We ran r2SCAN ΔSCF on r2SCAN+rVV10 geometries on a surface Hf atom (bonded to 6 O, and to N of the adsorbate; 3.1 Å below the adsorbate-free surface's top heavy atom) beside intact adsorbed benzotriazole on amorphous HfO2 surface at a coverage of 6.7 OH per nm² (surface coverage 0.84 nm⁻²) (remark: its lab check passed, but had no case like this; one small patch, and a learned potential made the glass; its calibration, in a metal, may not carry over; less sure for a transition metal in a compound) and found that its core-level Hf 4f7/2 binding energy (from the vacuum level of the adsorbate-free surface, calibrated to one measured line) is 20.84 eV.